| compound | symmetry | theory | volume [Å³ per atom] |
|---|---|---|---|
| Zn2InAs2 | I4/mmm | r²SCAN-L | 21.9 |